Simulation summary

scandium tin oxide (Sc3SnO) (P4/mbm, #127), (100) surface, thickness t = 9.2 Å by MGGAC => work function φ 2.72 eV
In6AsP5 (P31m) by DFT-PBEsol => orientationally averaged effective hole mass (harmonic average) 0.114 m₀, G_H 30.84 GPa, VRH Young's modulus 79.80 GPa, highest zone-center phonon frequency of the computed cell 329.3 1/cm, InP–InAs mixing energy (P63mc endmembers as reference) 1.847 meV atom⁻¹, isotropic Poisson ratio (VRH) 0.294
TiCu3Ag5 intermetallic (Imm2, #44) by HSEsol => electronic density of states near the Fermi level (within about 0.4 eV) 0.372 states/eV per atom, spin polarization around the Fermi energy 22.22 %, largest local spin magnetic moment μ_spin 1.282 Bohr magnetons
Ca8Ga2Si (C2/m) by BEEF-vdW (remark: doubtful: it includes the strain energy of another functional's geometry) => formation energy per atom -0.28 eV atom⁻¹
scandium cobalt carbide (ScCoC2) (P4/nmm, #129), (100) surface, thickness t = 8.3 Å by HISS (remark: doubtful: it includes the strain energy of another functional's geometry) => E_surf 2.38 J m⁻²
Bi3Se4 (R-3m), Br substituting for Se (6-fold site), 1 in 16 by rVV10 => substitution energy E_sub 0.00 eV
Be2Nb3 intermetallic (P4/mbm, #127), substitutional vanadium impurity at the Nb site (12-fold site), site fraction 1/18 by MACE-MPA-0 (machine-learned potential) => substitution energy E_sub 0.21 eV
ScZn2 intermetallic (P-62m, #189) by rMS-RPBEl => electronic density of states near the Fermi level (within about 0.4 eV) 0.509 states/eV per atom
SnGeTe2 (Cm), neutral Sn-on-Ge antisite (site 3 of 4), 48-atom cell, from the pure elements by MACE-MPA-0 (machine-learned potential) => ΔE_f -0.40 eV
Zr2VCu3 intermetallic (R-3m, #166) by DFT-PBEsol => formation energy per atom -0.05 eV atom⁻¹
FeCo4 intermetallic (I4/m, #87) by DFT-r2SCAN => atomic volume 11.1 Å³/atom
GaSi3C3N (Pm, #6), In_Ga, site fraction 1/4 by DFT-r2SCAN => lattice parameter along the a axis 5.106 angstrom, b-axis length 3.107 angstrom, c-axis length 5.405 angstrom, average nearest-neighbor distance at the 4-coordinate dopant site 2.141 angstrom, relative variation of the volume per atom 1.917 %
Cu2InSeS2 (Cc, #9) by DFT-PBEsol => formation energy per atom -0.40 eV atom⁻¹
Ga8SeS7 (Cm, #8) by rev-vdW-DF2 => Se–neighbour distance averaged over the 3 closest atoms 2.450 angstrom, S–neighbour distance averaged over the 3 closest atoms 2.354 angstrom
BaCaHgBi2 intermetallic (Cmc2_1, #36) by MS-PBEl (remark: doubtful: it includes the strain energy of another functional's geometry) => formation energy per atom -0.76 eV atom⁻¹
Y2FeIrGa4 intermetallic (Amm2, #38), (110) surface, thickness t = 8.9 Å by DFT-PBEsol (remark: not the ground state) => work function φ 4.04 eV
Mg3Sc4Cu (P4/mmm), (110) surface, 4.6 Å film by r2SCAN+D3(BJ) => electronic density of states near the Fermi level (within about 0.2 eV) 0.901 states/eV per atom
MgLaZnIn2 intermetallic (I-4m2, #119), neutral V_Zn, 25 atoms per supercell, pure elements as reference by SOGGA (remark: doubtful: it includes the strain energy of another functional's geometry) => ΔE_f 1.47 eV
lanthanum iridium oxide (LaIrO4) (P2_1/c, #14), (001) surface, thickness t = 3.7 Å by DFT-PBEsol (remark: doubtful: this method may have relaxed the cell to another structure than the given one) => calculated bandgap 0.33 eV
silver chromium titanium sulfide (AgCrTiS4) (P2, #3), neutral Cr_Ti (site 1 of 2), 28-atom supercell by r2SCAN+rVV10 (remark: doubtful: the moment doesn't fit the electron count, so bands are partly filled on this k-mesh) => total spin magnetic moment of the cell 14.16 Bohr magnetons, largest local spin magnetic moment μ_spin 2.834 Bohr magnetons
Sr2Ag3Zn4Sn (C222), Cd substituting for Zn (site 1 of 3), 1 in 12 by DFT-r2SCAN => lattice parameter along the a axis 6.314 angstrom, b-axis length 6.319 angstrom, c-axis length 11.22 angstrom, average nearest-neighbor distance at the 4-coordinate dopant site 2.758 angstrom, relative variation of the volume per atom 1.204 %
yttrium platinum silicide (Y2PtSi) (Amm2, #38), (010) surface, thickness t = 4.0 Å by DFT-r2SCAN => E_surf 1.35 J m⁻²
zirconium niobium nitride (Zr3Nb4N7) (Cm, #8), neutral V_Nb (site 1 of 4), 42-atom supercell by HISS => electronic density of states near the Fermi level (within about 0.4 eV) 0.230 states/eV per atom
KTO (KTaO3) (R-3, #148), (11-20) surface, thickness t = 10.9 Å by DFT-r2SCAN => E_surf 0.60 J m⁻²
cesium calcium manganese chloride (CsCaMnCl6) (C2, #5), Se_Cl (site 1 of 3), site fraction 1/18 by EV93 => total spin magnetic moment of the cell 11 Bohr magnetons, largest local spin magnetic moment μ_spin 4.097 Bohr magnetons
Y2AsSb(11-20) slab (P6_3/mmc, #194), thickness t = 8.3 Å by DFT-r2SCAN => E_surf 1.12 J m⁻²
WMo2Si6 (Fmmm) by DFT-PBEsol => calculated bandgap 0.00 eV
PrTeCl (P4/nmm) by DFT-HSE06 => net spin moment 0.67 μ_B/atom
In3AsS3 (Cm), (010) surface, 4.0 Å film by DFT-r2SCAN => E_surf 0.33 J m⁻²
Cr3Si-type Ti3Pt by SOGGA => electronic density of states near the Fermi level (within about 0.4 eV) 1.209 states/eV per atom
V4InAlC2 (P-6m2), neutral In-on-Al antisite, 32-atom cell, from the pure elements by DFT-PBEsol => ΔE_f 0.61 eV
Ga4P3Sb(100) slab (I-42m, #121), thickness t = 14.0 Å by DFT-PBEsol => electron affinity 4.47 eV